Within PET-OMAD-S (machine-learned potential), HgZnS2 [No. 186] is found to have a formation energy per atom of -0.5 eV/atom.

Within DFT-LDA, SnTiO2Se [No. 25] is found to have a formation energy per atom of -1.8 eV/atom.

LiScHf2O6 [No. 25] was studied in MACE-MPA-0 (machine-learned potential), where its formation energy per atom equals -3.3 eV/atom.

Within GGA-PBEsol, ZrTiAs2 [No. 156] (P3m1 order with 32% unlike pairs) is found to have a formation energy per atom of -1.1 eV/atom.

Within revPBE, SnTiWTe6 [No. 8] (remark: doubtful: it includes the strain energy of another functional's geometry) is found to have a formation energy per atom of -0.2 eV/atom.

Within DFT-LDA, GaAl3PSb2As [No. 6] (remark: doubtful: it includes the strain energy of another functional's geometry) is found to have a formation energy per atom of -0.3 eV/atom.

SrHfO2 [No. 160] was studied in GGA-PBE (remark: doubtful: it includes the strain energy of another functional's geometry), where its formation energy per atom equals -2.5 eV/atom.

Within PBEsol+D3, In3GaAs2Bi2 [P-4m2] is found to have a formation energy per atom of -0.1 eV/atom.